Q: What does HSE06 ΔSCF give for a Zn atom (bonded to 3 O at 1.85 to 1.99 Å; 3.9 Å from the defect's centre; 0.4 Å into the amorphous InGaZnO4 from the interface) at N on O's site with added H (charge +6; 3.7 Å into the amorphous InGaZnO4 from the interface) in a stack of amorphous Al2O3 on amorphous InGaZnO4 (remark: atoms' shifts narrowly missed their lab check; one small model of the interface; includes a wider rearrangement of the stack; an unsure alignment; atoms move off their sites)?
A: The core-level Zn 2p binding-energy shift (relative to the same atom without the defect) is 2.38 eV.

Task: estimate the r2SCAN ΔSCF result for a Zn atom (with a share of the trapped electrons; neighbours O at 1.91, 1.97 and 2.06 Å; nearest metal Ga at 2.52 Å; 2.91 Å from the defect) at interstitial H (charge -1; as a hydroxyl; nearest metals Ga at 2.4 Å, In at 2.8 Å, Zn at 2.9 Å, Zn at 3.0 Å and Ga at 3.6 Å) in a-In–Ga–Zn–O with cation ratio In:Ga:Zn = 3:2:1 (remark: not checked against measurements; a learned potential made the glass; it may ionize in a larger cell; metals trap two of the electrons, and in HSE06 such forms are almost never as stable as charge +1; includes a lasting rearrangement of the glass; without the cell's charged background, about 0.2 eV higher per unit of positive charge).
Answer: core-level Zn 2p binding-energy shift (relative to its element's mean in the defect-free film) -0.31 eV

Task: estimate the LAK ΔSCF on r2SCAN geometries result for a Zn atom (neighbours O at 1.89, 1.96, 2.00 and 2.11 Å; nearest metal Zn at 3.19 Å; 2.59 Å from the defect) at interstitial H (charge +1; as a hydroxyl; nearest metals Zn at 2.4 Å, Zn at 2.6 Å, Ga at 2.6 Å, In at 2.8 Å and Ga at 2.8 Å) in a-In–Ga–Zn–O with cation ratio In:Ga:Zn = 1:1:2 (remark: not checked against measurements; a learned potential made the glass; without the cell's charged background, about 0.2 eV higher per unit of positive charge).
Answer: core-level Zn 2p binding-energy shift (relative to its element's mean in the defect-free film) 0.06 eV

Q: What does r2SCAN ΔSCF give for a Zn atom (with a share of the trapped electrons; neighbours O at 1.94, 1.97 and 2.35 Å; nearest metal Ga at 2.39 Å; 3.24 Å from the defect) at an O vacancy holding one H (charge -1; as H on metal; the missing O was bonded to 1 In and 3 Zn; nearest metals Zn at 2.0 Å, Zn at 2.2 Å, In at 2.2 Å, Zn at 2.4 Å and Zn at 3.2 Å) in a-In–Ga–Zn–O with cation ratio In:Ga:Zn = 2:1:3 (remark: not checked against measurements; a learned potential made the glass; it may ionize in a larger cell; metals trap two of the electrons, and in HSE06 such forms are almost never as stable as charge +1; without the cell's charged background, about 0.2 eV higher per unit of positive charge)?
A: The core-level Zn 2p binding-energy shift (relative to its element's mean in the defect-free film) is -0.08 eV.